β-Ga2O3 (space group C2/m), Sc on Ga's site, on the 4i site with 6 O neighbours at a mean 2.00 Å; r2SCAN meta-GGA; r_min(Sc–O), charge state q = 0: 2.04 Å; off-center displacement of Sc (charge state 0): 0.05 Å